hydroxylated α-cristobalite SiO2(101) (4.9 OH/nm², single silanols), etch step (*O)SiF(CH3)2 + HF(g) + NH3(g) → *OH + NH3(g) + SiF2(CH3)2(g) (HF breaking the last Si-O back bond, with NH3 as the proton's relay), 1.63 nm² cell
functional: HSE06-D3(BJ)//r²SCAN+rVV10 with a ωB97M-V cluster correction
remark: not checked against measurements
energy of the separated products relative to the separated reactants: 0.04 eV
energy of reaction from infinitely separated reactants to surface-bound products prior to desorption: -1.08 eV
product desorption energy (total for both gas molecules): 1.12 eV

RuCp2 adsorbed on Ru(10-11)
functional: optB88-vdW//rev-vdW-DF2
remark: the same calculation in rev-vdW-DF2 missed its lab check on binding energies
harmonic-oscillator adsorption free energy at 10 Pa, 200 °C: -0.05 eV
harmonic-oscillator adsorption free energy at 10 Pa, 300 °C: 0.20 eV

HCOO(ads) on Mo(110) with an initial EtCp coverage of 2.3 per nm², 1.75 nm² cell
functional: r²SCAN+rVV10//rev-vdW-DF2
remark: the same calculation in rev-vdW-DF2 missed its lab check on clean surfaces
energy of formation from H2O(g), CH4(g) and H2(g): -0.09 eV

amorphous In-Ga oxide (In:Ga = 2:1), O atom (bonded to 3 In and 1 Ga; 3.66 Å from the defect) at interstitial H (charge +1; as a hydroxyl; nearest metals In at 2.3 Å, In at 2.6 Å, In at 2.7 Å, In at 2.7 Å and Ga at 3.0 Å)
functional: r2SCAN
remark: such values missed their lab check; a learned potential made the glass; the sign means little, as η is near 1
¹⁷O C_Q: -3.07 MHz
η (EFG): 0.98

Mo(PF3)6/CH3-covered tetragonal MoSi2(112) (Si-terminated, 3.6 CH3/nm²), 1.65 nm² cell
functional: rev-vdW-DF2
q_Bader(ads): -0.08 e
adsorption-induced work function change: -0.02 eV
highest harmonic vibrational frequency of the adsorbate: 912 1/cm

electron-induced charge-separating dissociation of the isolated AlF3(pyridine) complex into AlF3⁻ and pyridine⁺, with the electron scattered, py: pyridine
functional: CCSD(T)//ωB97X-D3(BJ)
remark: not checked against measurements
reaction threshold energy from thermochemistry at 0 K: 10.11 eV

hexagonal La2O3, Ir substitutional on La (Ir_La)
functional: r2SCAN
remark: this charge state isn't settled
nearest-neighbor Ir-O distance (charge state +6): 1.91 Å
off-centre displacement of the Ir atom at charge +6: 0.50 Å

unsupported 6-cation-layer slab model of the rutile (P42/mnm) TiO2 (110) surface, 2×1 cell, bare, doped with 2 Dy for Ti and 1 O vacancy per 38 Å² cell, dopants in the outermost cation layer
functional: one-shot HSE06 on r²SCAN+rVV10 orbitals and geometries
remark: the same calculation in r2SCAN+rVV10 missed its lab check; includes a lasting rearrangement of the host
E_seg of Dy from mid-film, negative = favorable: -0.370 eV per Dy

magnesium cluster (n = 2) on a bare InP(110) substrate, unreacted with the surface
functional: HSE06+D3(BJ)//r²SCAN+rVV10
remark: the same calculation in r2SCAN+rVV10 missed its lab check; the flat form isn't level
heaped or upright minus flat-lying energy difference: 0.77 eV

zinc blende GaAs (space group F-43m), N–Te defect pair (N_As–Te_As), charge +1
functional: r2SCAN
remark: such values missed their lab check, which had only other elements; one k-point can split like atoms by about 0.3 eV
initial-state chemical shift of the gallium 2p binding energy for one atom 1.4 Å from the centre of the defect, referenced to the perfect lattice: 0.87 eV
initial-state Ga 2p BE shift vs. the perfect crystal (avg. of 2 atoms, 2.9 Å from defect center): 0.71 eV
initial-state Ga 2p BE shift vs. the perfect crystal (avg. of 2 atoms, 3.4 Å from defect center): 0.39 eV
initial-state chemical shift of the gallium 2p binding energy for one atom 3.9 Å from the centre of the defect, referenced to the perfect lattice: 0.60 eV
initial-state chemical shift of the gallium 2p binding energy for one atom 4.5 Å from the centre of the defect, referenced to the perfect lattice: 0.49 eV
initial-state chemical shift of the gallium 2p binding energy for one atom 5.1 Å from the centre of the defect, referenced to the perfect lattice: 0.32 eV

O-covered ZrN(100) at a coverage of 1.2 O atoms/nm², starting from the clean surface, removal of one surface atom as NO(g), 0.84 nm² cell
functional: RPBE//r²SCAN+rVV10
remark: not checked against measurements; a rebuilt layer, which a real surface needn't reach; an upper bound
minimum removal energy over the sites sampled, any ligands coming from the surface: 6.99 eV

monoclinic HfO2 (space group P21/c), Ti on Hf's site next to a vacancy of O, on the O site with 3 Hf neighbours at a mean 2.08 Å, net spin 2 μB at charge 0 and 1 μB at charge -1, in a metastable form at charge -1
functional: HISS
remark: the host also self-traps holes; such values missed their lab check
vertical emission energy for radiative hole capture at charge state -1: 4.07 eV
Franck-Condon photoionization energy for hole release from charge 0: 6.11 eV

aqueous Si–N bond cleavage in Si(NHSiH3)(OH)2-NHSiH3 (Si3N4 cluster model) by H2O with the assistance of NH3, 3 further explicit waters, etchant at 1 mol/L, associative path
functional: LC-ωPBE-D3(BJ)/SMD//B3LYP-D4
remark: this method missed its lab check; ωB97M-V's Si-N barriers are far below those from measured etch rates
maximum Gibbs energy rise from the reactants or any minimum to a later transition state at 25 °C: 64.9 kJ/mol
common logarithm of the transition-state theory (TST) rate per bond per second in 1 molar etchant at 25 °C: 1.4

β-Si3N4(0001) surface with 6.0 F and 6.0 NH per nm², Al atom (bonded to 3 Cl, and to F of the surface) of intact adsorbed AlCl3, coverage 0.67 per nm²
functional: PBEsol ΔSCF on r²SCAN+rVV10 geometries
remark: not checked against measurements
XPS chemical shift of Al 2p3/2 vs. Al bonded to 3 Cl in AlCl3(g): -1.70 eV

amorphous phase of In-Ga-Zn-O with 1:4:1 cation stoichiometry, O atom (neighbours Ga at 1.84 Å (which has 5 O), Ga at 2.09 Å (6 O), In at 2.20 Å (5 O), Ga at 2.25 Å (4 O); 2.43 Å from the defect) at an O vacancy (charge 0; the missing O was bonded to 3 Ga; nearest metals Ga at 1.5 Å, Ga at 1.7 Å, Ga at 2.3 Å, Ga at 3.1 Å and Zn at 3.1 Å), 1 eV broadening, energy scale calibrated to ZnO's measured peak
functional: r²SCAN with a full core hole
remark: not checked against measurements; a learned potential made the glass
O K-edge absorption cross section at the 1st of 4 peaks: 0.93 Mb
X-ray absorption cross-section σ at the 2nd of 4 O K-edge peaks: 0.88 Mb
photoabsorption cross-section σ at the 3rd of 4 O K-edge peaks: 0.99 Mb
maximum cross-section of the 4th of 4 peaks in the O K-edge absorption spectrum: 0.40 Mb

amorphous phase of In-Ga-Zn-O with 3:2:1 cation stoichiometry, In atom (with a share of the trapped electrons; neighbours O at 2.13, 2.14, 2.37 and 2.54 Å; nearest metal In at 2.88 Å; 3.0 Å from the defect) at interstitial H (charge -1; as a hydroxyl; nearest metals Zn at 2.4 Å, Zn at 2.6 Å, Ga at 2.7 Å, In at 2.7 Å and In at 3.0 Å)
functional: HSE06 ΔSCF on r²SCAN geometries
remark: not checked against measurements; a learned potential made the glass; metals trap two of the electrons, and in HSE06 such forms are almost never as stable as charge +1; includes a lasting rearrangement of the glass; without the cell's charged background, about 0.2 eV higher per unit of positive charge
EB(In 3d) − ⟨EB(In 3d, defect-free film)⟩: 0.10 eV

the reaction HCl* → Cl* + H* on Si-terminated tetragonal WSi2(112) precovered with 7.2 N per nm², 1.24 nm² cell
functional: r²SCAN+rVV10//rev-vdW-DF2
remark: not checked against measurements; the surface itself rearranges; an adsorbed state may be short-lived
ΔEr (each adsorbed species calculated separately): -1.97 eV

H-decorated V_Ga near the Al2O3/GaN(0001) interface, 0.8 Å into the GaN from interface 1, the Ga face, (0001), of GaN against Al2O3
functional: HSE06
remark: one site in one model; a metastable level; includes a wider rearrangement of the stack; this method missed its lab check
thermodynamic charge transition level ε(+2/+1) referenced to the GaN valence band maximum: 2.59 eV

zinc blende GaP, As substitutional on Ga (As_Ga), charge -1, spin 1/2, about C3v symmetry
functional: PBEsol on HSE06 geometries
remark: a mean over unlike nuclei or directions
total spin-up minus spin-down population of the As atoms: 0.26 electrons
total spin-up minus spin-down population of the Ga atoms: 0.19 electrons
total spin-up minus spin-down population of the P atoms: 0.55 electrons

single Pd adatom, θ-TaN(0001) with full NH coverage in place of the next N
functional: transition-state theory on rev-vdW-DF2
remark: the same calculation in r2SCAN+rVV10 missed its lab check on barriers; an idealized termination; only a scale, as the barrier is under 3 kT
surface-diffusion hop rate per path, lowest-barrier direction, 100 °C: 7.1e+10 s⁻¹
surface-diffusion hop rate per path, lowest-barrier direction, 250 °C: 1.6e+11 s⁻¹
surface-diffusion hop rate per path, lowest-barrier direction, 400 °C: 2.6e+11 s⁻¹

the reaction SiCH3* → CH3* + Si* on Si-terminated TaSi2(10-12) precovered with 11.8 Si per nm², 1.53 nm² cell
functional: RPBE//rev-vdW-DF2
remark: the surface itself rearranges; the barrier may be too high, as the path starts above the reactants' lowest state
activation energy (Ea) relative to the adsorbed reactant state: 2.06 eV
reverse activation barrier from the separately adsorbed products: 2.45 eV

a-GaZnO (Ga:Zn = 2:1), O atom (bonded to 1 Ga and 2 Zn; 3.22 Å from the defect) at an O vacancy (charge +2; the missing O was bonded to 2 Ga and 1 Zn; nearest metals Zn at 2.2 Å, Ga at 2.7 Å, Ga at 3.3 Å, Ga at 3.5 Å and Zn at 3.5 Å)
functional: HSE06 on r²SCAN geometries
remark: such values missed their lab check; a learned potential made the glass
¹⁷O C_Q: 5.86 MHz

cation-codoped polar orthorhombic ZrO2 containing Ba (6.25% of cation sites) and Ta (12.5% of cation sites), stress-free, one quasi-random Zr26Ta4Ba2O64 cell, uniform polarization reversal through the tetragonal structure
functional: r²SCAN+rVV10
remark: this method missed its lab check; real films switch at far lower fields
intrinsic coercive field for forward switching, from the steepest slope of the energy path: 10.7 MV/cm
intrinsic Ec from the steepest slope of the path (backward): 10.7 MV/cm

Si-I, B–Si defect pair (B_Si–Si_i), net spin 1 μB at charge 0 and 0 μB at charge -1
functional: DD-r²SCAN
remark: one charge is never the lowest (negative U); such values missed their lab check
emission linewidth at 0 K for hole capture by the -1 charge state: 0.16 eV